Simulation summary

C17H11Cl2CuN3 in P-1, triclinic
functional: HSE06 hybrid DFT
sizes of the largest moments within atomic spheres (Cu): 0.72 μB

Ca2AgHgF8 in P-1, triclinic
functional: HSE06 hybrid DFT
sizes of the largest moments within atomic spheres (Ag): 0.63 μB

Sr4ScMoO8 in P2/m, monoclinic
functional: HSE06 hybrid DFT
sizes of the largest moments within atomic spheres (Mo): 0.50 μB

Li2Fe3VO8 in R-3m, rhombohedral
functional: HSE06 hybrid DFT
sizes of the largest moments within atomic spheres (Fe): 3.99 μB
sizes of the largest moments within atomic spheres (O): 0.19 μB